Formula  Theory  Work of separation [J/m²]  Shortest distance across [Å]  Interface dipole [eV]
P-4m2 Si3Ge(112) [diamond structure (110)] on Amm2 La4O4Se3(110)  r2SCAN+rVV10  1.75  1.62  0.974